Calculated properties

- Lu3AlO6 in R-3: DFT-r2SCAN E$_{f}$ -3.69 eV/atom
- Br$_{8}$La$_{6}$Sb in R-3: r2SCAN+rVV10 E$_{f}$ -1.83 eV/atom
- BaDy$_{2}$Te$_{4}$ in Pnma: DFT-r2SCAN E$_{f}$ -1.84 eV/atom
- AlCdSSb in R3m: DFT-r2SCAN E$_{f}$ -0.58 eV/atom
- F$_{32}$Ge$_{7}$W in R3m: optB86b-vdW E$_{f}$ -2.37 eV/atom
- Ag$_{2}$HgSe$_{2}$ in P2$_{1}$/c: DFT-r2SCAN E$_{f}$ -0.18 eV/atom
- CuSbSe in Pnma: DFT-r2SCAN E$_{f}$ -0.17 eV/atom
- Al$_{4}$C$_{4}$Zr in P-3m1: DFT-r2SCAN E$_{f}$ -0.40 eV/atom